At the r2SCAN+D4 level, HfNbHS4 (space group P6_3/mmc) shows a formation energy of -1.3 eV atom⁻¹. According to r2SCAN+D4, BiSbI4Cl2 (space group C2/m) has a formation energy of -0.6 eV atom⁻¹. At the r2SCAN level, ZrMnAs (space group F-43m) shows a formation energy of -0.3 eV atom⁻¹. According to r2SCAN, NaPd2Tl3 (space group P6/mmm) has a formation energy of -0.1 eV atom⁻¹. According to r2SCAN+rVV10, Ir3Te4 (space group C2/m) has a formation energy of -0.1 eV atom⁻¹. According to r2SCAN, CsH3P2O6 (space group P-1) has a formation energy of -1.8 eV atom⁻¹. At the r2SCAN level, CdAlSbTe (space group Pmn2_1) shows a formation energy of -0.4 eV atom⁻¹. At the r2SCAN level, WSi2N4 (space group R3m) shows a formation energy of -1.1 eV atom⁻¹. According to PBEsol, Li3BiBrCl5 (space group P1) has a formation energy of -1.5 eV atom⁻¹. At the r2SCAN level, Sm2ONCl (space group P3m1) shows a formation energy of -2.7 eV atom⁻¹. At the r2SCAN level, CsBS2 (space group R-3c) shows a formation energy of -1.0 eV atom⁻¹. At the r2SCAN level, BaTiO2F2 (space group Cc) shows a formation energy of -3.7 eV atom⁻¹. At the HSE06+D3 level, InTeCl (space group Pnma) shows a formation energy of -0.8 eV atom⁻¹. At the r2SCAN+rVV10 level, LuScW2N6 (space group R3) shows a formation energy of -1.2 eV atom⁻¹. According to r2SCAN, Sc2TiB4H2 (space group R-3m) has a formation energy of -0.9 eV atom⁻¹. At the r2SCAN level, Ca2AlTaO6 (space group R-3) shows a formation energy of -3.4 eV atom⁻¹. At the r2SCAN level, YAuSi (space group P6_3/mmc) shows a formation energy of -0.9 eV atom⁻¹. According to r2SCAN+U, Li3MoF6 (space group R3) has a formation energy of -3.0 eV atom⁻¹. According to r2SCAN, Li2PdPt (space group P6_3/mmc) has a formation energy of -0.5 eV atom⁻¹. According to r2SCAN, Nb5GaSb2 (space group I4/mcm) has a formation energy of -0.4 eV atom⁻¹. At the rev-vdW-DF2 level, K2PdF4 (space group C2/m) shows a formation energy of -2.3 eV atom⁻¹. According to r2SCAN+D4, HfSb2O6 (space group P3) has a formation energy of -2.1 eV atom⁻¹. At the r2SCAN level, NaSrNi2N2 (space group P4/mmm) shows a formation energy of -0.3 eV atom⁻¹. According to r2SCAN, Sr2(CO3)(SeO3) (space group Pm) has a formation energy of -2.2 eV atom⁻¹.